Calculated properties

gallium nitride, defect pair of a Ca atom occupying a Ga lattice site and a Fe atom occupying a Ga lattice site, charge 0, spin 2, about Cs symmetry, nucleus: Ga with 4 N at 1.94 to 1.97 Å, 3.16 Å from the atom with the most spin, mean of 2 alike
functional: PBEsol on HSE06 geometries
remark: the isotropic part lacks core polarization
isotropic ⁶⁹Ga hyperfine coupling a: 11.9 MHz
axial ⁶⁹Ga hyperfine coupling b (A∥ = a + 2b): 1.39 MHz

beta-Ga2O3 in C2/m, Al on Ga's site next to Fe on Ga's site, charge +1, spin 2, on the Ga site with 6 O at a mean 2.00 Å and the Ga site with 6 O at a mean 2.00 Å, about C1 symmetry, nucleus: Ga with 4 O at 1.82 to 1.90 Å, 3.29 Å from the atom with the most spin
functional: r2SCAN on HSE06 geometries
remark: the ground state is unsure; the isotropic part lacks core polarization; in a test radical the isotropic part was over 25% off the all-electron value
isotropic ⁶⁹Ga hyperfine coupling a: 7.61 MHz
axial ⁶⁹Ga hyperfine coupling b (A∥ = a + 2b): 0.96 MHz